- gas-phase formation of Ta(CH₃O)₄(SiH₃) and SiH₃OCH₃ from Ta(CH₃O)₅ and Si₂H₆ by silylation: ωB97X-D3(BJ) length of the newly formed Ta–Si bond in the first product 2.63 Å, Mayer bond index for the Ta-Si bond formed in the first product 0.97, Hirshfeld charge q(Ta) in the first product 0.72 e, length of the new silicon–oxygen bond in the second reaction product 1.65 Å, Si–O Mayer bond order in the second product (new bond) 1.13, Hirshfeld (stockholder) charge on the second product's Si atom 0.38 e